DFT results

Q: What does HSEsol give for the (100) facet of Fr₄RbBr₅ (space group Immm, #71) (slab thickness = 5.1 Å)?
A: The EA is 1.38 eV.

Q: What does optB86b-vdW give for Sn substituting for Si in La3PdAl3Si2 (space group P31m) (1 in 12)?
A: The near-Fermi-level density of states (DOS, window half-width ≈ 0.4 eV) is 0.495 states/eV per atom.

Q: What does rev-vdW-DF2 give for HfZr₂Pt₂Se₁₀ (space group C2/m, #12)?
A: The atomic volume is 24.0 Å^3/atom.

Q: What does r2SCAN+SOC give for strontium replacing barium in BaIn₄Ga₃ (space group P4/mmm, #123) (site fraction 1/4)?
A: The energy of substitution is 0.51 eV.